1. α-Al2O3 (R-3c), C on O's site next to F on O's site, charge +1, spin 1, about C1 symmetry, nucleus: Al with 4 O at 1.80 to 1.91 Å, 1 F at 1.97 Å and 1 C at 2.09 Å, 2.09 Å from the atom with the most spin: r2SCAN on HSE06 geometries (remark: the ground state is unsure; the isotropic part lacks core polarization) isotropic component of the aluminum-27 hyperfine interaction 42.5 MHz, ²⁷Al dipolar hyperfine coupling b (A_∥ = a_iso + 2b) 6.98 MHz